First-principles data

Calculations on the band of the symmetric Hf-O stretch of OH bonded to two Hf (mixed with the Hf-O stretch of OH bonded to Hf; one mode per cell) on HfO2 (amorphous, surface OH: 6.7 nm⁻²) (1.2 nm² supercell) with DFT (PBEsol) (remark: not checked against measurements; one small patch, and a learned potential made the glass; less sure, as it couples to atoms that were held; rough, from few k-points) yield an infrared intensity per cell, sum of the two in-plane polarizations of 51 km/mol. With rev-vdW-DF2, we obtain for adsorbed AlF on the (100) surface of iridium (1.19 nm² surface supercell) (remark: lies above a mixture of thinner and denser layers in rev-vdW-DF2) an electron work function at a surface coverage of 5.0 nm⁻² of 6.01 eV and an average net Bader charge on each adsorbate at 5.0 nm^-2 of 1.31 e. Calculations on an O atom (bonded to 2 Ga and 2 Zn; 3.91 Å from the defect) at an O vacancy (charge 0; the missing O was bonded to 2 Ga and 1 Zn; nearest metals Ga at 1.0 Å, Ga at 2.0 Å, Zn at 2.4 Å, Zn at 3.1 Å and Zn at 3.6 Å) in a-InGaZnO (In:Ga:Zn = 1:3:6) with DFT (r2SCAN) (remark: such values missed their lab check; a learned potential made the glass) yield a C_Q (e²qQ/h) of ¹⁷O of 2.38 MHz and an EFG asymmetry parameter η of 0.64. With harmonic transition-state theory on r²SCAN+rVV10//rev-vdW-DF2, we obtain for the reaction NiCp(NO)* → Ni(NO)* + (Cp)* on Ni-terminated δ-Ni2Si(100) (axes b < a < c) precovered with 4.8 I per nm² (1.05 nm² cell) (remark: the same calculation in rev-vdW-DF2 missed its lab check on clean surfaces' barriers; the saddle has no imaginary mode on a rigid slab; may be too fast, as any rise to the separated fragments isn't counted) a log10(kf/s⁻¹) at 200 °C of 1.7, a log10(kf/s⁻¹) at 300 °C of 3.6, a log10(kf/s⁻¹) at 400 °C of 4.9 and a log10(reaction probability per collision from the gas) at 300 °C, site blocking by the layer ignored of 0.0. With HISS, we obtain for a Pt(Si)-S(Si) pair in silicon (Si) (spin magnetic moments of 1 and 0 μB in charge states -1 and -2, respectively, metastable in charge state -1) (remark: it has rearranged away from the named sites; one charge is never the lowest (negative U)) an offset ΔQ of the potential energy curve minima for charge states -1 and -2 of 4.96 amu^½ Å and a largest shift in atomic position between the relaxed -1 and -2 charge states of 0.45 Å. With RPBE + defect scattering theory, we obtain for S on Al's site near Al on Ru's site in ruthenium aluminide (RuAl) (#221) (remark: not checked against measurements) a specific residual resistivity (dilute limit) of 11.0 μΩ cm per at.%. With optB88-vdW//rev-vdW-DF2, we obtain for the reaction WOCl4* → WOCl3* + Cl* on Si-terminated tetragonal WSi2(112) precovered with 5.6 I per nm² (1.24 nm² cell) (remark: the same calculation in rev-vdW-DF2 missed its lab check on clean surfaces' barriers; the surface itself rearranges; the layer rearranges into a higher form than its reference, and a lower one may exist; the layer has a lower arrangement that the search missed; the barrier may be too high, as the path starts above the reactants' lowest state; the saddle has no imaginary mode on a rigid slab; may include a further rebuilding of the surface) an activation energy (Ea) relative to the adsorbed reactant state of 0.85 eV. With hybrid DFT (HSE06), we obtain for a Ca(Al)-Zr(Al) pair in aluminum nitride (AlN) (charge -1, spin 1/2, about Cs symmetry, nucleus: Ca with 4 N at 2.19 to 2.26 Å, part of the defect, 3.23 Å from the atom with the most spin) (remark: the isotropic part lacks core polarization) a ⁴³Ca Fermi-contact hyperfine constant of 0.90 MHz and an anisotropic ⁴³Ca hyperfine constant b (A∥ = a + 2b) of -0.71 MHz. Calculations on Er(Al) in ordered Ga0.875Al0.125As (#216) (ordered alloy) with DD-RSH-CAM yield an only thermodynamically stable charge state of 0.00 e. Calculations on F on C's site next to Sc on Si's site in 4H-SiC (P63mc) (4H polytype, charge +2, on the C site with 4 Si at 1.88 to 1.90 Å and the Si site with 4 C at 1.88 to 1.89 Å) with DFT (r2SCAN) yield an average net Bader charge of 2 carbon atoms at a distance of 3.1 Å from the defect centre of -2.73 e, an average net Bader charge of 2 carbon atoms at a distance of 3.2 Å from the defect centre of -2.72 e, a Bader charge of one Si atom 3.3 Å from the defect center of 2.75 e, a Bader charge of one Si atom 3.4 Å from the defect center of 2.75 e, a Bader charge of one C atom 3.5 Å from the defect center of -2.73 e and a Bader charge of one C atom 3.6 Å from the defect center of -2.72 e. With r²SCAN ΔSCF on r²SCAN+rVV10 geometries, we obtain for an N atom (bonded to 2 C and Ti, and to Zr of the surface; N-C 1.47 Å, N-Ti 2.05 Å, N-surface Zr 2.38 Å) of intact adsorbed Ti(NMe2)4 on hydroxylated monoclinic ZrO2 (-111) facet with 4.5 μ-OH groups per nm² (areal coverage of 0.75 per square nanometer) (remark: not checked against measurements; a bond of the surface opens) a ΔBE(N 1s) vs. N bonded to 2 C and Ti in Ti(NMe2)4(g) of -0.30 eV, an initial-state part of the N 1s shift (relative to N bonded to 2 C and Ti in gaseous Ti(NMe2)4) of 0.79 eV and a final-state (screening) part of the N 1s shift (relative to N bonded to 2 C and Ti in gaseous Ti(NMe2)4) of -1.09 eV. Calculations on a Ga atom (bonded to 4 O; 3.58 Å from the defect) at an O vacancy holding two H (charge 0; as two H on metals; the missing O was bonded to 1 Ga and 3 Zn; nearest metals Zn at 1.9 Å, Zn at 2.0 Å, Zn at 2.5 Å, Ga at 3.2 Å and Zn at 3.3 Å) in a-InGaZnO (In:Ga:Zn = 2:1:3) with DFT (r2SCAN) (remark: not checked against measurements; a learned potential made the glass; with the core hole its sign may differ) yield an initial-state Ga 1s binding energy relative to the average for gallium in the defect-free film of -0.23 eV and an initial-state gallium 1s core-electron binding energy minus that of the same atom without the defect of -0.02 eV.